According to r2SCAN+rVV10, Zr₅TaSi₄ (P4/m) has a B0 of 152 GPa.
At the r²SCAN level, Mn₃Pt (P-4m2) shows a B0 of 122 GPa. Measurements on Mn3Pt (Pm-3m) find a bulk modulus of 111 GPa.